Q: What does PBE give for Zn2HfSnN4 [Pc] (at 8 GPa) (remark: doubtful)?
A: The hole mass (harmonic mean over directions) is 0.516 m_e.

Q: What does PBEsol give for Si2GeN4 [P21/m] (+1.2% isotropic strain within the (100) plane)?
A: The hole mass (harmonic mean over directions) is 1.103 m_e, the energy relative to the unstrained cell is 4.144 meV/atom and the mean in-plane stress, positive in tension is 5.079 GPa.

Task: estimate the PBEsol+D3(BJ) result for MgAl2SiO6 [P-3m1] (+1.5% isotropic strain within the (0001) plane).
Answer: hole mass (harmonic mean over directions) 1.267 m_e, energy relative to the unstrained cell 5.454 meV/atom and mean in-plane stress, positive in tension 5.892 GPa

Task: estimate the r2SCAN result for PbZrO2Se [P4/mmm].
Answer: hole mass (harmonic mean over directions) 0.189 m_e

Task: estimate the PBE result for BaSrHf2O6 [P4/mmm] (+2% uniaxial strain along [110], other dimensions held) (remark: doubtful).
Answer: hole mass (harmonic mean over directions) 1.326 m_e

Task: estimate the PBEsol result for Pb2SnZrO6 [P4/mmm] (remark: doubtful).
Answer: hole mass (harmonic mean over directions) 0.507 m_e

Q: What does rev-vdW-DF2 give for InB7N8 [Amm2] (remark: doubtful)?
A: The hole mass (harmonic mean over directions) is 1.046 m_e.

Task: estimate the PBEsol result for HfTiO4 [Pmmn] (at 2 GPa) (remark: doubtful).
Answer: hole mass (harmonic mean over directions) 1.075 m_e

Task: estimate the PBEsol result for Ba2LaAg5S6 [C2/m].
Answer: hole mass (harmonic mean over directions) 0.738 m_e

Q: What does PBE+D3 give for Ca2PI [R-3m] (uniaxially strained by +2.4% along [11-20])?
A: The hole mass (harmonic mean over directions) is 0.690 m_e, the energy relative to the unstrained cell is 3.268 meV/atom and the uniaxial stress, positive in tension is 1.523 GPa.

Q: What does PBE give for HfGeSi4N8 [Pm] ((001) plane strained biaxially by +2.4%, remaining dimensions unchanged)?
A: The hole mass (harmonic mean over directions) is 1.233 m_e.

Task: estimate the GLLB-SC result for Cs2HgCl4 [P21] ((010) plane strained biaxially by +1.6%, remaining dimensions unchanged) (remark: doubtful).
Answer: hole mass (harmonic mean over directions) 1.749 m_e

Q: What does PBE give for Os2GaP [P21] (remark: doubtful: the gap is so narrow that the bands may be inverted)?
A: The hole mass (harmonic mean over directions) is 0.712 m_e.

Q: What does r²SCAN+rVV10 give for Ga5InN6 [P3m1] (+0.5% isotropic strain within the (0001) plane)?
A: The hole mass (harmonic mean over directions) is 0.597 m_e, the energy relative to the unstrained cell is 0.737 meV/atom and the mean in-plane stress, positive in tension is 1.958 GPa.

Task: estimate the PBE+D3(BJ) result for Sn3S4Se2 [P-3m1] (-0.75% isotropic strain within the (0001) plane).
Answer: hole mass (harmonic mean over directions) 0.552 m_e

Task: estimate the TPSS result for HfWO5 [Pmn21] (at 4 GPa) (remark: doubtful).
Answer: hole mass (harmonic mean over directions) 3.363 m_e